First-principles data

According to r2SCAN+rVV10, interstitial O inside the layer in free-standing monolayer 2H-WSe2 (remark: not checked against measurements) has a formation energy when neutral (from O2 gas) of -0.38 eV.

At the r2SCAN+rVV10 level, Zr substitutional at the Mo site of freestanding single-layer 2H-MoS2 (remark: not checked against measurements) shows a formation energy when neutral (from hcp Zr and bcc Mo) of -0.41 eV.